Crystal; Symmetry; Case; Theory; Remark; Result
(1 0 0) tetragonal SrAgIn₂Sn surface; I4mm; 9.2 Å thick film; WC; doubtful; electronic density of states near the Fermi level (within about 0.2 eV) 0.525 states/eV per atom
(1 0 0) tetragonal SrAu₂ZnSn surface; I4̄m2; 4.4 Å thick film; HISS; -; electronic density of states near the Fermi level (within about 0.2 eV) 0.605 states/eV per atom
rhombohedral CuFeSb; R3m; -; GGA-PBEsol; -; "electronic density of states near the Fermi level (within about 0.2 eV) 0.664 states/eV per atom; spin polarization near the Fermi level -19.42 %; polycrystalline shear modulus in the Voigt-Reuss-Hill approximation 41.52 GPa; Hill Young's modulus EH 110.6 GPa; elastic constant C11 171.7 GPa; elastic constant C12 97.15 GPa"
ZrNbAlC; P-6m2; -; LDA; -; electronic density of states near the Fermi level (within about 0.2 eV) 0.381 states/eV per atom
(0 1 0) orthorhombic Ti₂Ta₂Zn surface; Fmmm; 4.3 Å thick film; HSE; -; electronic density of states near the Fermi level (within about 0.2 eV) 0.988 states/eV per atom
(101̄0) rhombohedral Sc₄IrCu₂Al surface; R3̄m; 6.6 Å thick film; GGA-PBEsol; -; electronic density of states near the Fermi level (within about 0.2 eV) 0.725 states/eV per atom
(112̄0) trigonal Ni₂AuSn₂ surface; P3m1; 8.5 Å thick film; LDA; -; electronic density of states near the Fermi level (within about 0.2 eV) 0.604 states/eV per atom
tetragonal Hf₂VC₃; I4/mmm; -; rev-vdW-DF2; -; electronic density of states near the Fermi level (within about 0.2 eV) 0.381 states/eV per atom
Ca₂Cu₂Ga; -; thin film exposing the (100) face, with a thickness of about 8 Å; r²SCAN; -; electronic density of states near the Fermi level (within about 0.2 eV) 0.438 states/eV per atom
(1 0 0) tetragonal CaCo₂Si₂ surface; I4/mmm; 11.5 Å thick film; MVS; -; electronic density of states near the Fermi level (within about 0.2 eV) 0.558 states/eV per atom
(1 1 0) monoclinic Zr₆N₅ surface; C2/m; 13.9 Å thick film; r2SCAN+SOC; -; electronic density of states near the Fermi level (within about 0.2 eV) 0.429 states/eV per atom
(0 0 1) orthorhombic ScPdGa surface; Pnma; 11.2 Å thick film; LDA; -; electronic density of states near the Fermi level (within about 0.2 eV) 0.837 states/eV per atom